Q: What does PET-OMat-S (machine-learned potential) give for K2Na2ZnCd3Bi2Sb2 (Cm)?
A: The shear modulus (Hill average) is 10.10 GPa, the Young's modulus (Hill average) is 25.77 GPa, the highest zone-centre vibration of the computed cell is 168.7 cm⁻¹, the energy of mixing from KNaCd2BiSb and KNaZn2BiSb in the P3m1 structure is 3.526 meV/atom, the Poisson's ratio (Hill average) is 0.275 and the longitudinal speed of sound in a polycrystal is 2.514 km/s.

Q: What does MACE-MPA-0 (machine-learned potential) give for Cu3NiV4O14 (P1)?
A: The shear modulus (Hill average) is 25.22 GPa, the Young's modulus (Hill average) is 65.38 GPa, the highest zone-centre vibration of the computed cell is 893.0 cm⁻¹, the energy of mixing from Cu2V2O7 and Ni2V2O7 in the C2/c structure is 5.167 meV/atom, the Poisson's ratio (Hill average) is 0.296 and the longitudinal speed of sound in a polycrystal is 4.900 km/s.

Task: estimate the PET-OMat-S (machine-learned potential) result for SrMgAg2In2 (P-3m1).
Answer: shear modulus (Hill average) 16.46 GPa, Young's modulus (Hill average) 43.57 GPa, elastic constant C11 82.69 GPa, elastic constant C12 48.38 GPa, elastic constant C13 20.28 GPa and elastic constant C33 51.31 GPa

Q: What does PBEsol give for CaY2O4 (Fd-3m)?
A: The shear modulus (Hill average) is 48.68 GPa, the Young's modulus (Hill average) is 128.8 GPa, the elastic constant C11 is 166.2 GPa, the elastic constant C12 is 98.10 GPa, the elastic constant C44 is 61.87 GPa and the Poisson's ratio (Hill average) is 0.322.

Q: What does MACE-MPA-0 (machine-learned potential) give for ZrInSn (Cmcm)?
A: The shear modulus (Hill average) is 47.39 GPa, the Young's modulus (Hill average) is 120.6 GPa, the Poisson's ratio (Hill average) is 0.272, the longitudinal speed of sound in a polycrystal is 4.398 km/s, the transverse speed of sound in a polycrystal is 2.459 km/s and the elastic Debye temperature is 286.9 K.

Task: estimate the BLYP result for BaSrSi (Pnma).
Answer: shear modulus (Hill average) 13.43 GPa, Young's modulus (Hill average) 34.14 GPa, Poisson's ratio (Hill average) 0.271, longitudinal speed of sound in a polycrystal 3.410 km/s, transverse speed of sound in a polycrystal 1.910 km/s and elastic Debye temperature 188.2 K

Task: estimate the PET-OMAD-S (machine-learned potential) result for HfZr2AlN (Cmcm).
Answer: shear modulus (Hill average) 76.88 GPa, Young's modulus (Hill average) 192.2 GPa, highest zone-centre vibration of the computed cell 528.4 cm⁻¹, energy of mixing from Hf3AlN and Zr3AlN in the Cmcm structure 2.860 meV/atom, Poisson's ratio (Hill average) 0.250 and longitudinal speed of sound in a polycrystal 5.398 km/s

Q: What does PET-MAD-S 1.6 (machine-learned potential) give for B5As3Sb2 (C2)?
A: The shear modulus (Hill average) is 104.0 GPa, the Young's modulus (Hill average) is 242.3 GPa, the Poisson's ratio (Hill average) is 0.165, the Vickers hardness (empirical estimate) is 15.71 GPa, the longitudinal speed of sound in a polycrystal is 6.768 km/s and the transverse speed of sound in a polycrystal is 4.288 km/s.

Task: estimate the PBEsol result for Sr3Bi2 (R-3).
Answer: shear modulus (Hill average) 17.16 GPa, Young's modulus (Hill average) 42.96 GPa, elastic constant C11 56.99 GPa, elastic constant C12 22.60 GPa and elastic constant C13 14.90 GPa

Q: What does MACE-MPA-0 (machine-learned potential) give for Sc4TiMnNi6 (P-3m1)?
A: The shear modulus (Hill average) is 47.66 GPa, the Young's modulus (Hill average) is 125.8 GPa, the highest zone-centre vibration of the computed cell is 277.3 cm⁻¹, the Poisson's ratio (Hill average) is 0.320, the longitudinal speed of sound in a polycrystal is 5.453 km/s and the transverse speed of sound in a polycrystal is 2.807 km/s.

Q: What does PET-OMat-S (machine-learned potential) give for Hf8TeSeS2 (Imm2)?
A: The shear modulus (Hill average) is 67.62 GPa, the Young's modulus (Hill average) is 170.6 GPa, the highest zone-centre vibration of the computed cell is 308.0 cm⁻¹, the energy of mixing from Hf4SeS and Hf4TeS in the P-6m2 structure is 14.06 meV/atom, the Poisson's ratio (Hill average) is 0.261 and the longitudinal speed of sound in a polycrystal is 4.313 km/s.

Q: What does PET-OMAD-S (machine-learned potential) give for Hf4AuZnC2 (P-6m2)?
A: The shear modulus (Hill average) is 65.83 GPa, the Young's modulus (Hill average) is 170.5 GPa, the elastic constant C11 is 246.9 GPa, the elastic constant C12 is 94.59 GPa, the elastic constant C13 is 87.93 GPa and the elastic constant C33 is 217.2 GPa.

Q: What does EAM (force field) give for Ti2WCu (P4/mmm) (remark: doubtful: it relaxed to a cell whose proportions differ from the given one's by over 8%)?
A: The shear modulus (Hill average) is 65.68 GPa, the Young's modulus (Hill average) is 173.2 GPa, the elastic constant C11 is 220.4 GPa, the elastic constant C12 is 128.0 GPa, the elastic constant C13 is 134.2 GPa and the elastic constant C33 is 199.3 GPa.

Q: What does PET-OMat-S (machine-learned potential) give for VPd6Cu5 (Cmmm)?
A: The shear modulus (Hill average) is 54.00 GPa, the Young's modulus (Hill average) is 145.3 GPa, the Poisson's ratio (Hill average) is 0.345, the longitudinal speed of sound in a polycrystal is 4.747 km/s, the transverse speed of sound in a polycrystal is 2.307 km/s and the elastic Debye temperature is 322.2 K.

Task: estimate the SevenNet-0 (machine-learned potential) result for Sc2InSe (R-3m) (remark: doubtful: it relaxed to a cell whose proportions differ from the given one's by over 8%).
Answer: shear modulus (Hill average) 27.75 GPa, Young's modulus (Hill average) 74.07 GPa, elastic constant C11 98.51 GPa, elastic constant C12 44.58 GPa, elastic constant C13 72.39 GPa and elastic constant C33 122.3 GPa

Task: estimate the r2SCAN result for Sn5Si (Cmc2_1).
Answer: shear modulus (Hill average) 22.74 GPa, Young's modulus (Hill average) 57.49 GPa, energy of mixing from Si and Sn in the Cmcm structure 67.61 meV/atom, Poisson's ratio (Hill average) 0.264, Vickers hardness (empirical estimate) 3.434 GPa and longitudinal speed of sound in a polycrystal 3.804 km/s